{"compound": "VSnO4", "space_group": "Pmn21", "method": "TM", "magnetization M [μ_B/atom]": 0.17}
{"compound": "CoCrH6", "space_group": "R-3, #148", "method": "AM05", "magnetization M [μ_B/atom]": 0.38}